DFT results

| crystal | space group | system | functional | remark | result |
|---|---|---|---|---|---|
| adsorbate-free 4H-SiC(11-20) surface | - | surface Si atom (bonded to 3 C, and to C of the adsorbate; 0.1 Å above the adsorbate-free surface's top heavy atom) beside reacted InMe3 (split into CH3In (on C and Si), CH3 (on Si) and CH3 (on C)), coverage = 0.93/nm2 | r²SCAN on r²SCAN+rVV10 geometries | other products may be lower | ground-state Bader charge of Si 2.76 e; final-state partial charge on Si from Bader analysis, including the charge of the core hole 1.70 e |
| Si(100)-(2×1) with one OH and one H coadsorbed on each dimer in a non-alternating arrangement along the row | - | surface Si atom (bonded to O and 2 Si, and to Cl of the adsorbate; 1.5 Å below the adsorbate-free surface's top heavy atom) beside reacted GeCl4 (split into Cl3Ge (on Si) and Cl (on Si)), coverage = 0.85/nm2 | r²SCAN on r²SCAN+rVV10 geometries | the surface is metastable, as it has a lower form; includes a rearrangement of the slab; other products may be lower | ground-state Bader charge of Si 1.44 e; final-state partial charge on Si from Bader analysis, including the charge of the core hole 0.57 e |
| alpha-quartz germania | P3_121, no. 152 | Al substituting for Ge paired with Si substituting for Ge (Al_{Ge}–Si_{Ge}), charge -1, atom: Si with 4 O at 1.59 to 1.65 Å, part of the defect | r2SCAN | - | ground-state Bader charge of Si 3.23 e |
| VN (vanadium mononitride) | P-6m2, no. 187 | Si substituting for vanadium (Si_{V}) | r2SCAN | - | QTAIM atomic charge q(Si) 2.50 e; local magnetic moment on Si 0 μ_B; relaxation volume ΔV_rel -0.8 Å³; nearest Si–N separation 2.03 angstrom |
| clean C54 TiSi2(001) surface | - | Si atom (in C2H6ClSi; bonded to 2 C and Cl, and to Si of the surface) of reacted SiMe2Cl2 (split into C2H6ClSi (on Si and Ti) and Cl (on Ti)), coverage = 0.64/nm2 | r²SCAN on r²SCAN+rVV10 geometries | the thin slab distorts; the surface is metastable, as it has a lower form; other products may be lower | ground-state Bader charge of Si 1.71 e; final-state partial charge on Si from Bader analysis, including the charge of the core hole 0.90 e; increase in the adsorbate's Bader electron population with the core hole (an overestimate of the charge transfer) 0.86 |
| β-silicon nitride | - | Rh interstitial defect (Rh_{i}), charge -3, atom: Si with 4 N at 1.82 to 1.93 Å and 1 Rh at 2.38 Å, 2.4 Å from the defect | r2SCAN | metastable, as the same atoms form a lower defect | ground-state Bader charge of Si 2.67 e; shift in the QTAIM atomic charge of Si from its value in the defect-free crystal -0.41 e |
| NbC (niobium monocarbide) | Fm-3m, no. 225 | Si diffusing interstitially | r2SCAN | - | net atomic charge of Si from Bader analysis, lowest-energy state 2.54 e; m_Si, lowest-energy state 0 μ_B; ground-state relaxation volume 16.6 Å³; nearest silicon-carbon separation in the lowest-energy state 1.86 angstrom; nearest silicon-niobium separation in the lowest-energy state 2.35 angstrom |
| h-BN | P63/mmc | Mg on B's site next to Si on B's site, at the measured lattice, charge 0, atom: Si with 4 N at 1.61 to 2.00 Å, part of the defect | r2SCAN | - | ground-state Bader charge of Si 3.04 e |